First-principles data

* CaGa₄ [C2/m, monoclinic]: DFT (PBE) mean distance from Ga to its 5 nearest neighbours 2.646 Å
* In3AlGa2Zn3O12 [Cm]: DFT (PBEsol) mean distance from Ga to its 5 nearest neighbours 1.941 Å, mean distance from Al to its 5 nearest neighbours 1.871 Å
* InGaAu₂S₆ [P1, triclinic]: DFT (PBEsol) mean distance from Ga to its 5 nearest neighbours 2.397 Å
* Zn₃AlGaO₆ [Pm, monoclinic]: DFT (PBE) mean distance from Ga to its 5 nearest neighbours 2.016 Å, mean distance from Al to its 5 nearest neighbours 1.948 Å